Calculated properties

TiAuGa2(100) surface (P4/mmm), outermost layer TiGa, subsurface AuGa and, on the other side, outermost layer AuGa, subsurface TiGa
functional: r2SCAN
average surface energy: 1.45 J/m²
mean direction-averaged surface stress (tensile positive): 2.5 N/m